Simulation summary

Ba2Ta2O7 in Cmcm by r2SCAN, from the elastic constants => longitudinal sound speed of a polycrystal 5.09 km/s, shear sound speed of a polycrystal 2.97 km/s, Debye temperature from the elastic constants 386 K
Pd5InSi in P4/mmm, (101) facet by r²SCAN => surface energy 1.52 J/m2
SrZn2O3 in Immm by r2SCAN+rVV10 => net magnetic moment 0.00 μB/atom
V3Co3Ga2 in R3m by r²SCAN => net magnetic moment 0.00 μB/atom